## amorphous phase of InGaZnO₄ (3 K/ps quench), In atom (bonded to 4 O and 1 H; to 6 O without the defect; 1.80 Å from the defect) at interstitial H (charge -1; as H on metal; nearest metals Zn at 1.7 Å, In at 1.8 Å, In at 2.8 Å, Ga at 3.3 Å and Zn at 3.5 Å)
LAK on r2SCAN geometries results
remark: such values missed their lab check, which had only other elements; a learned potential made the glass; usually not the lowest form at this charge
quadrupole coupling C_Q of ¹¹⁵In: 133 MHz